Simulation summary

At the PBEsol on r2SCAN+rVV10 geometries level, an orthorhombic (Pca2_1) Hf₀.₅Zr₀.₅O₂(001) ferroelectric capacitor with O-terminated RuO₂(100) electrodes at zero bias (8 cation planes thick, ordered alloy, rutile RuO2 strained to fit the film, abrupt single-domain model, polarization counted from cubic fluorite, with 1/2 N added for each outermost cation at its top interface, polarized away from the top interface) (remark: the same calculation in HSE06 missed its lab check; sensitive to spin) shows an n-type SBH (polarization away from the interface) of 2.93 eV, a Φn (P pointing toward the interface) of 1.72 eV, a hole SBH at the interface on the tail side of the polarization vector of 1.09 eV and a p-type SBH (polarization into the interface) of 2.30 eV.

At the r2SCAN on HSE06 geometries level, Zr at the Si position complexed with Zr at the Si position (ZrSi–ZrSi) in α-quartz SiO₂ (charge +1, spin 1/2, about C1 symmetry, nucleus: Si with 4 O at 1.60 to 1.62 Å, 3.26 Å from the atom with the most spin) shows an integrated spin magnetization in the atom's Voronoi volume of 0.000 electrons.

At the r2SCAN ΔSCF level, Ga on As's site next to a vacancy of As in zinc-blende GaAs (F-43m) (charge +1, atom: As with 4 Ga at 2.41 to 2.50 Å, 4.6 Å from the defect) (remark: such values missed their lab check; one k-point can split like atoms by about 0.3 eV) shows a binding-energy shift of the As 3d photoemission peak from its position in the defect-free material of 0.32 eV, an initial-state term of ΔEB(As 3d) (defective minus perfect crystal) of 0.37 eV and a screening contribution to the As 3d binding-energy shift with respect to the pristine crystal of -0.05 eV.

According to r2SCAN, N at the O position complexed with F at the O position (NO–FO) in ZnO (charge +1, Cs symmetry, atom: the defect's N, with 4 Zn as neighbours) has a largest wavenumber from the one-atom partial Hessian (rest of the lattice frozen) of 600 1/cm, a second-highest vibrational wavenumber from the single-atom partial Hessian (all other atoms frozen) of 506 1/cm and an Einstein wavenumber along the softest principal axis (all other atoms fixed) of 431 1/cm.

At the r2SCAN level, an O atom (bonded to 1 In and 2 Zn; 3.05 Å from the defect) at interstitial H (charge -1; as a hydroxyl; nearest metals Zn at 2.3 Å, Zn at 2.5 Å, Zn at 2.5 Å, Zn at 2.5 Å and In at 2.8 Å) in amorphous In-Zn oxide (In:Zn = 1:5) (remark: such values missed their lab check; a learned potential made the glass; it may ionize in a larger cell; metals trap two of the electrons, and in HSE06 such forms are almost never as stable as charge +1; includes a lasting rearrangement of the glass) shows a ¹⁷O C_Q of 3.47 MHz and an electric-field-gradient (EFG) asymmetry η of 0.16.

According to HSE06 ΔSCF, a Si atom (bonded to 4 O at 1.58 to 1.73 Å; 2.6 Å from the defect's centre; 0.7 Å into the amorphous SiO2 from the interface) at an O vacancy (charge +2; 1.9 Å into the amorphous SiO2 from the interface) in a stack of HfO₂ (monoclinic, (001) orientation) on SiO₂ (amorphous) (remark: atoms' shifts narrowly missed their lab check; one small model of the interface; includes a wider rearrangement of the stack; the frozen core made Si's shifts 12% too large in test molecules; not converged with the cell's size) has a core-level shift (CLS) of Si 2p from its mean binding energy inside the pristine (defect-free) amorphous SiO₂ of -0.14 eV.

According to r2SCAN+rVV10, a surface O atom (bonded to Ti; accepting an H bond from N, accepting an H bond from O; 0.2 Å below the adsorbate-free surface's top heavy atom) beside reacted NEt3 (turned into C6H16N (with H from the slab, with no bond to the surface)) on OH-terminated anatase TiO₂(001) (4.7 terminal OH nm⁻²) (0.78 nm⁻² coverage) (remark: the real surface's full reconstruction is left out; other products may be lower) has an O-Ti bond distance of 1.72 angstrom, a d(H···A) of the H-bond accepted from O of 1.49 angstrom and a d(H···A) of the H-bond accepted from N of 1.54 angstrom.

According to RPBE ΔSCF on r2SCAN+rVV10 geometries, an N atom (in C16H41HfN4, which has no bond to the surface; bonded to 2 C and Hf; one of 3 alike) of reacted Hf(NEt2)4 (turned into C16H41HfN4 (with H from the slab, with no bond to the surface)) on H_fcc/Ru(0001) at θ_H = 1 (0.63 nm⁻² coverage) (remark: its lab check passed, but had no case like this; other products may be lower; the hole is probably overscreened in this small cell) has a BE(N 1s) relative to the Fermi edge with single-line experimental calibration of 398.63 eV.

At the HSE06 level, Ir at the Si position (IrSi) in tetragonal ZrSiO₄ (I4₁/amd, no. 141) shows a nearest-neighbour Ir–O distance, charge state +3 of 1.73 angstrom, an off-center displacement of Ir (charge state +3) of 0.26 angstrom, a nearest-neighbour Ir–O distance, charge state +2 of 1.74 angstrom, an off-center displacement of Ir (charge state +2) of 0.29 angstrom, a nearest-neighbour Ir–O distance, charge state +1 of 1.80 angstrom and an off-center displacement of Ir (charge state +1) of 0.00 angstrom.

At the HSE06 level, an N vacancy with added F near the interface of pseudomorphic Al0.25Ga0.75N on GaN(0001) (1.0 Å into the Al0.25Ga0.75N from interface 1, the Ga face, (0001), of GaN against Al0.25Ga0.75N) (remark: one site in one model) shows a net magnetic moment (spin only) in charge state +1 of 1 μ_B, a shortest bond distance from the F atom, to a neighbouring Ga, charge state +1 of 2.042 angstrom, an intrinsic atomic orbital (IAO) partial charge of F in charge state +1 of -0.43 e and a Hirshfeld spin population of the most spin-polarized atom, Ga, charge state +1 of 0.33 μ_B.

According to rev-vdW-DF2, SiClF₃(ads) → SiF₃(ads) + Cl(ads) on WSi₂(112) (tetragonal, Si termination, F precoverage 9.6 nm⁻²) (1.24 nm² of surface per periodic cell) (remark: this method missed its lab check on clean surfaces' barriers; the surface itself rearranges; the barrier may be too high, as the path starts above the reactants' lowest state; the layer rearranges into a higher form than its reference, and a lower one may exist; may include a further rebuilding of the surface) has an Ea from the adsorbed reactant of 2.29 eV.

According to r2SCAN, H at an interstitial site complexed with H at an interstitial site (Hᵢ–Hᵢ) in tetragonal SnO (q = 0, C_4v) has a bond length r(H–H) in the defect center of 0.753 angstrom and a total spin magnetic moment of 0 μ_B.